Calculated properties

- Ba$_{4}$SnSb$_{4}$ in P4$_{2}$/nmc, (110) surface plane: r2SCAN+rVV10 VBM depth below vacuum 3.46 eV
- CuTi$_{2}$O$_{5}$ in C2/c: r2SCAN+U calculated energy gap 1.97 eV
- AlSbO$_{3}$ in R3m: r2SCAN+rVV10 volume per atom 11.2 Å³ per atom
- KGd(CO$_{3}$)$_{2}$ in C2/c, gap: HSE06, wavelength: 589, thickness: 500: r2SCAN+rVV10 calculated E$_{P}$ at the smallest direct gap 0.02 eV
- MgCd$_{2}$ZnTe$_{4}$ in I-4, (102) surface plane: r2SCAN+rVV10 E$_{surf}$ 0.41 J/m^2
- Ba2Ru3O10 in C2/m, (110) surface: r²SCAN E$_{surf}$ 0.80 J/m^2
- Mg$_{2}$HgZnSe$_{4}$ in I-42m: the study of doping limits (r2SCAN, against HSE06's band edges) n-type Fermi-level pinning position below the conduction band edge -0.15 eV, E$_{F}$ − E$_{V}$ at the p-type doping limit 0.22 eV
- Na$_{3}$ZrTaSi$_{3}$O$_{12}$ in Cc: r²SCAN E$_{f}$ -2.96 eV/atom